Calculated properties

Mg₃PtO₈B₂ (C2/m), (111) surface plane, O termination above a half layer of Mg₂B₂, 2 O, O and MgPt, from the bulk band edges by HSE06 -> ionization potential 7.81 eV
BaAl4S7 (Pmn21), (100) surface, ending in AlS2 over Al2S2, from the bulk band edges by HSE06 -> ionization potential 6.95 eV
CaSr₃O₄ (Cmmm), (221) surface plane, SrCaO₂ termination above Sr₂O₂, from the bulk band edges by HSE06 -> ionization potential 4.70 eV
SnZnF₆ (R3̄), (011̄2) surface plane, a half layer of F termination above 2 F and ZnSn, from the bulk band edges by r2SCAN -> ionization potential 10.56 eV
CsSCN (Pnma), (100) surface plane, S termination above C (out of CsC), N, Cs (out of CsC) and S, from the bulk band edges by r2SCAN+rVV10 -> ionization potential 7.18 eV
ZrPbO₃ (I4/mcm), (110) surface plane, Pb₂O₂ termination above O, from the bulk band edges by r2SCAN -> ionization potential 4.74 eV
WFe₂Sr₃O₉ (C2/m), (110) surface plane, a half layer of Fe termination above O (out of SrO₃), a half layer of Fe, SrO₂ (out of SrO₃), a half layer of Fe and SrO, from the bulk band edges by HSE06 -> ionization potential 4.94 eV
Sr3Mg2Cu2P4 (P-3m1), (10-11) surface, ending in Cu over P, Sr, Mg and P, from the bulk band edges by r2SCAN -> ionization potential 3.13 eV
TiGeO₄ (I4̄m2), (101) surface plane, O termination above Ge, from the bulk band edges by HSE06 -> ionization potential 8.55 eV
BaNH₁₁B₂ (Pnma), (101) surface plane, 2 H termination above a half layer of H and H, from the bulk band edges by HSE06 -> ionization potential 7.80 eV
ZnO (P6₃mc), (101̄0) surface plane, Zn₃O₃ termination above Zn₃O₃, from the bulk band edges by r2SCAN -> ionization potential 6.15 eV; vs experiment: ZnO (zincite, P63mc): ionisation energy 7.8 eV (film, nanostructure, nanocrystalline coating, surface not cleaned in vacuum, XPS valence band edge)
AlSiO₄H phase Egg, (101̄) surface plane, O termination above H, from the bulk band edges by HSE06 -> ionization potential 8.86 eV
Na₂VO₈P₂ (P2₁/c), (010) surface plane, Na termination above O and O, from the bulk band edges by r2SCAN+U -> ionization potential 5.42 eV
Al₄GaP₅ (Imm2), (100) surface plane, Al4GaP5 termination above Al4GaP5, from the bulk band edges by HSE06 -> ionization potential 6.11 eV
MnSrBaSe₃ (Pnma), (001) surface plane, Sr termination above Se, from the bulk band edges by HSE06 -> ionization potential 4.89 eV
LaBN₂ (P1̄), (010) surface plane, N termination above N and La₂B₂N, from the bulk band edges by r2SCAN -> ionization potential 4.54 eV
BaCu2SnSeS3 (P1), (1-10) surface, ending in Cu over SeS, from the bulk band edges by HSE06 -> ionization potential 5.76 eV
Ag2InSbS4 (Pmn21), (010) surface, ending in Ag2S2 over Sb, from the bulk band edges by r2SCAN+rVV10 -> ionization potential 5.85 eV
C₁₀H₈N₁₄Zn (P1̄), (001) surface plane, H termination above N, from the bulk band edges by HSE06 -> ionization potential 5.97 eV
CoF₃ (C2/c), (311̄) surface plane, 2 F termination above F, from the bulk band edges by HSE06 -> ionization potential 11.73 eV
Cr₂NiS₄ (C2/m), (201̄) surface plane, S termination above Cr, from the bulk band edges by r2SCAN -> ionization potential 5.67 eV
ZnCdTe₂ (Cm), (010) surface plane, ZnCdTe2 termination above ZnCdTe2, from the bulk band edges by r2SCAN+rVV10 -> ionization potential 5.34 eV
ZnKAs (P6₃/mmc), (0001) surface plane, a half layer of K termination above ZnAs, from the bulk band edges by r2SCAN+rVV10 (remark: The ionisation energy lies outside the usual range, so it may be wrong) -> ionization potential 1.05 eV
half-Heusler RuTaSb, (111) surface plane, Sb termination above Ru, from the bulk band edges by HSE06 -> ionization potential 5.12 eV
BPS₄ (I222), (011) surface plane, S termination above S and BP, from the bulk band edges by r2SCAN+rVV10 -> ionization potential 6.10 eV
Zr₂PdAgF₁₁ (C2/m), (111̄) surface plane, F termination above AgF and F, from the bulk band edges by r2SCAN -> ionization potential 6.17 eV
rosiaite-type SrSb₂O₆, (0001) surface plane, a half layer of Sr termination above 3 O, from the bulk band edges by HSE06 -> ionization potential 6.05 eV
Ba₄TeSe₂S (Imma), (001) surface plane, Ba₂TeSe termination above Ba₂SeS, from the bulk band edges by r2SCAN+rVV10 -> ionization potential 4.87 eV
Nb₂La₅O₁₂ (C2/m), (100) surface plane, 2 La termination above 4 O, from the bulk band edges by HSE06 (remark: The ionisation energy lies outside the usual range, so it may be wrong) -> ionization potential 2.06 eV
NiBaO₂ (Cmcm), (110) surface plane, Ba termination above O, from the bulk band edges by r2SCAN+U -> ionization potential 2.28 eV
kermesite (Sb₂OS₂), (11̄0) surface plane, S termination above a half layer of Sb, SbO and S, from the bulk band edges by HSE06 -> ionization potential 6.18 eV
CdGeO3 ilmenite (R-3), (10-11) surface, ending in O over Ge, from the bulk band edges by HSE06 -> ionization potential 8.91 eV